{"compound": "silicon vacancy (V_Si) in the vicinity of the Si(001)-Si4O5N2 interface", "system": "located in Si, interface 1 at a distance of 3.4 Å", "method": "r²SCAN", "remark": "one site in one model; one charge is only metastable; a nearby site is lower; a lower state of another sort isn't counted; a broken-symmetry spin state; the same calculation in HSE06 missed its lab check", "+1/0 trap level above the silicon valence band edge [eV]": -0.10}
{"compound": "near-interface N vacancy in Si3N4/Si(001)", "system": "z = 2.1 Å into amorphous Si3N4, with z = 0 at interface 1", "method": "r²SCAN", "remark": "one site in one model; one charge is only metastable; the defect moves or rebonds away from this site; the same calculation in HSE06 missed its lab check", "+1/0 trap level above the silicon valence band edge [eV]": 1.40, "+1/-1 trap level above the silicon valence band edge [eV]": 1.19}
{"compound": "N on Si's site near the interface of nitrided SiO2 on Si(001)", "system": "2.6 Å into the Si from interface 1", "method": "HISS", "remark": "one site in one model; includes a wider rearrangement of the stack; the same calculation in HSE06 missed its lab check", "0/-1 trap level above the silicon valence band edge [eV]": 0.85}
{"compound": "O vacancy near the interface in HfO2/SiO2/Si(110)", "system": "in a-SiO2, 1.2 Å from the Si(110)/SiO2 interface (top Si face, interface 1), site bonded to 2 Si", "method": "HSE06", "remark": "one site in one model; one charge is only metastable; a charge may be bound only by the small cell; this method missed its lab check", "-1/-2 trap level above the silicon valence band edge [eV]": 1.79, "(-1/-2) charge transition level below the CBM of Si [eV]": -0.67, "(-1/-2) charge transition level above the a-SiO2 VBM [eV]": 5.37, "energy from the -1/-2 transition level up to the amorphous SiO2 CBM [eV]": 2.10, "(-1/-2) charge transition level above the a-HfO2 VBM [eV]": 4.64, "energy from the -1/-2 transition level up to the amorphous HfO2 CBM [eV]": 0.91}
{"compound": "interstitial O near the interfaces of the Hf0.5Zr0.5O2/SiO2 stack on Si(001)", "system": "upper (001) Si/SiO2 face, interface 1, 0.6 Å into Si, bonded to 2 Si (charge 0) or 2 Si (charge -2)", "method": "HSE06", "remark": "one site in one model; a metastable level; its rebonding leaves an atom further out short of a bond; not converged with the cell's size; its depth differs with its charge; this method missed its lab check", "-1/-2 trap level above the silicon valence band edge [eV]": 0.87, "(-1/-2) charge transition level below the CBM of Si [eV]": 0.25, "(-1/-2) charge transition level above the a-SiO2 VBM [eV]": 4.73, "energy from the -1/-2 transition level up to the amorphous SiO2 CBM [eV]": 2.74, "(-1/-2) charge transition level above the a-Hf0.5Zr0.5O2 VBM [eV]": 3.98, "energy from the -1/-2 transition level up to the amorphous Hf0.5Zr0.5O2 CBM [eV]": 1.33}
{"compound": "B on Si's site with added H near the interface of HfO2 on Si(001)", "system": "0.0 Å into the amorphous HfO2 from interface 1, the upper (001) face of Si against HfO2", "method": "r²SCAN", "remark": "one site in one model; a metastable level in HSE06; the passivant doesn't stay bonded at the defect; the same calculation in HSE06 missed its lab check", "-1/-2 trap level above the silicon valence band edge [eV]": 0.13}
{"compound": "complex of hydrogen with silicon-site nitrogen close to where Si2N2O meets (001)-oriented Si", "system": "located in Si, interface 1 at a distance of 3.9 Å", "method": "r²SCAN", "remark": "one site in one model; includes a wider rearrangement of the stack; an unsure charge correction; the same calculation in HSE06 missed its lab check", "+1/0 trap level above the silicon valence band edge [eV]": 0.74}
{"compound": "H interstitial close to the Si(001)/Al2O3 interface", "system": "6.3 Å into the amorphous Al2O3 from interface 1, the upper (001) face of Si against Al2O3, bonded to 1 O at charge +1, bonded to 2 Al at charge -1", "method": "HISS", "remark": "one site in one model; includes a wider rearrangement of the stack; not converged with the cell's size; its depth differs with its charge; the same calculation in HSE06 missed its lab check", "+1/-1 trap level above the silicon valence band edge [eV]": 1.41}
{"compound": "interstitial H near the interfaces of the ZrO2/SiO2 stack on Si(001)", "system": "0.3 Å inside a-SiO2, from interface 4, the lower Si(001)/a-SiO2 interface, bonded to 1 O in the +1 charge state and to 1 Si in the -1 state", "method": "HISS", "remark": "one site in one model; its depth differs with its charge; the same calculation in HSE06 missed its lab check", "+1/-1 trap level above the silicon valence band edge [eV]": 0.71}
{"compound": "O vacancy near the interface in Al2O3/SiO2/Si(001)", "system": "bottom Si(001)/a-SiO2 interface #4, 0.9 Å into the a-SiO2, site bonded to 2 Si", "method": "HISS", "remark": "one site in one model; a metastable level in HSE06; includes a wider rearrangement of the stack; not converged with the cell's size; the same calculation in HSE06 missed its lab check", "+2/+1 trap level above the silicon valence band edge [eV]": 0.40}